| Compound | Symmetry | Theory | Result |
|---|---|---|---|
| Ca2NiPd3 | R-3m, rhombohedral | DFT-r2SCAN | nickel site moment 0.24 μB; palladium site moment 0.03 μB |
| Ni2PTe2 | P6_3/mmc, hexagonal | r2SCAN+rVV10 | average Bader volume per Ni atom 10.9 Å³; average Bader volume per P atom 15.9 Å³; average Bader volume per Te atom 30.1 Å³ |
| Ca2MoNi3P4 | P-4m2, tetragonal | DFT-r2SCAN | main component V_zz of the EFG tensor at Ca 0.18 ×10²¹ V/m²; η of the EFG at Ca 0.63; abs(C_Q) for Ca 0.181 MHz; position of the highest-frequency peak in the calcium NQR spectrum 0.037 MHz; main component V_zz of the EFG tensor at Mo -2.09 ×10²¹ V/m²; η of the EFG at Mo 0.00 |
| ZnInAlTeSe3 | P1 | r2SCAN+rVV10 | m_e* 0.20 mₑ |
| TlScIn2Br6 | R-3, rhombohedral | r2SCAN+rVV10 | E_f -1.24 eV/atom |
| Cu3MgO4 | Pmm2 | DFT-HSE06 | max. abs. magnetic moment per Cu atom (within atomic spheres) 0.75 μB; max. abs. magnetic moment per O atom (within atomic spheres) 0.12 μB |
| HfTiPd2Cu2In2 | P-4m2 | DFT-r2SCAN | ω_p 3.62 eV; root-mean-square Fermi velocity 4.42 ×10⁵ m/s; ρ_0λ product 17.5 ×10⁻¹⁶ Ω m²; lowest Drude plasma frequency 3.50 eV; maximum plasma energy ħω_p 3.67 eV; resistivity–mean free path product along the best axis 16.9 ×10⁻¹⁶ Ω m² |
| K2Pa2Te5 | Cmce, orthorhombic | r2SCAN+rVV10 | electron effective mass m_n* (density of states) 1.2 mₑ; effective density of states at the conduction band edge at room temperature 3.5e+19 cm^-3; energy separation to the next conduction band of the same spin 0.04 eV; energy offset to the CBM of the other spin channel 0.39 eV; hole effective mass m_p* 4.5 mₑ; m_h* (DOS) 2.8 mₑ |
| LiSr3IrO6 | C2/c | DFT-r2SCAN | m_e* 19.00 mₑ |
| Nd2Cu2O5 | Pbam | r2SCAN+U | average Bader volume per Nd atom 15.6 Å³; average Bader volume per Cu atom 9.3 Å³; average Bader volume per O atom 11.7 Å³ |
| Mg2Sn | Pnma | DFT-r2SCAN | average Bader volume per Mg atom 8.1 Å³; average Bader volume per Sn atom 55.0 Å³ |
| CaIrO4 | Pc, monoclinic | DFT-HSE06 | hole effective mass along the heaviest direction 27 mₑ; m_h* (DOS) 8.1 mₑ; effective density of states at the valence band edge at room temperature 5.8e+20 cm^-3 |
| Sr2CoPoO6 | P2_1/c, monoclinic | r2SCAN+U | ⟨q_Bader⟩(Sr) 1.63 e; ⟨q_Bader⟩(Co) 1.48 e; ⟨q_Bader⟩(Po) 2.90 e; ⟨q_Bader⟩(O) -1.27 e |
| ZrTaCo | Fddd, orthorhombic | DFT-r2SCAN | average Bader volume per Zr atom 15.1 Å³; average Bader volume per Ta atom 18.8 Å³; average Bader volume per Co atom 15.9 Å³ |
| InGa2Sn2 | P4/mbm, tetragonal | DFT-r2SCAN | optical reflectivity R at 450 nm 88 %; optical reflectivity R at 550 nm 87 %; optical reflectivity R at 633 nm 87 %; optical reflectivity R at 650 nm 87 % |
| Mo2CrRh9 | P4/mmm, tetragonal | DFT-r2SCAN | molybdenum site moment 0.15 μB; chromium site moment 3.01 μB |